Within r2SCAN+rVV10, NdSbSe (space group Pnma) is found to have a bulk modulus K of 56 GPa.

O12ReSm6 (space group P2_1/c) was studied in r²SCAN, where its bulk modulus K equals 138 GPa.

dititanium carbide (Ti2C) (space group P4_2/mnm) was studied in r²SCAN, where its bulk modulus K equals 194 GPa.

Within r²SCAN, CdHgS4Zn2 (space group I-42m) is found to have a bulk modulus K of 68 GPa.

Within GGA-PBEsol, Na2TlW2Mo2O12 (space group P42/nnm) is found to have a bulk modulus K of 205 GPa.

Within r²SCAN, copper(II) tantalate (CuTa2O6) (space group P2_1/c) is found to have a bulk modulus K of 193 GPa.

Within r2SCAN+rVV10, BiPdSe3Y4 (space group R3m) is found to have a bulk modulus K of 81 GPa.

Within r2SCAN+D4, AgSbTe3 (space group R3m) is found to have a bulk modulus K of 57 GPa.

Within r²SCAN, AlInMgO8Zn4 (space group P2_1/c) is found to have a bulk modulus K of 160 GPa.

GeSi5 (space group P-3m1) was studied in r2SCAN+rVV10, where its bulk modulus K equals 94 GPa.

Nb3O5F4 (space group C2/m) was studied in r2SCAN+rVV10, where its bulk modulus K equals 128 GPa.

Within r2SCAN+rVV10, K2Cu3Se3 (space group C2/m) is found to have a bulk modulus K of 35 GPa.

Mg2AlVO6 (space group R3) was studied in r²SCAN, where its bulk modulus K equals 178 GPa.

Cu2KTe2 (space group I4/mmm) was studied in r²SCAN, where its bulk modulus K equals 31 GPa.

Within r²SCAN, Mn2N (space group P42/mnm) is found to have a bulk modulus K of 124 GPa.

Within r²SCAN, B3CaHO6 (space group Pna2_1) is found to have a bulk modulus K of 105 GPa.